DFT results

ZrCu2Ge2 (I4/mmm); r2SCAN meta-GGA (remark: without LO-TO splitting); maximum zone-center phonon frequency (no LO-TO splitting) 302 cm-1
cubic PdPtZr₆ (Pm3̄, no. 200); EAM (force field) (remark: without LO-TO splitting); maximum zone-center phonon frequency (no LO-TO splitting) 292 cm-1